Nb₃SeS (Cmcm) was studied in MACE-MPA-0 (machine-learned potential) (remark: doubtful: it includes the strain energy of another functional's geometry), where its ΔH_mix relative to Nb₃Se₂ (I4/mmm) and Nb₃S₂ (I4/mmm) equals -13.97 meV/atom.